We ran r2SCAN on V<sub>2</sub>WO<sub>8</sub> [Cmm2] and found that its electronic part of the relative permittivity at the r²SCAN level is 5.64.
We ran r2SCAN on ordered Ga<sub>2</sub>SiAsTe<sub>0.5</sub>Se<sub>1.5</sub> [P3m1] and found that its electronic part of the relative permittivity at the r²SCAN level is 8.58.
When 2H-CuGaO<sub>2</sub> [P6<sub>3</sub>/mmc] is calculated with r2SCAN, the electronic part of the relative permittivity at the r²SCAN level is 5.47.
When AgCuAl<sub>2</sub>Te<sub>4</sub> [I-4] is calculated with r2SCAN, the electronic part of the relative permittivity at the r²SCAN level is 8.16.
We ran r2SCAN on BaGeO<sub>3</sub> [P-1] and found that its electronic part of the relative permittivity at the r²SCAN level is 3.05.
We ran r2SCAN on PbZrTiSnO6 [R3m] and found that its electronic part of the relative permittivity at the r²SCAN level is 5.99.
We ran r2SCAN on Ag2ZnI4 [Fd-3m] and found that its electronic part of the relative permittivity at the r²SCAN level is 5.47.
When LiCuO [I4/mmm] is calculated with r2SCAN, the electronic part of the relative permittivity at the r²SCAN level is 5.43.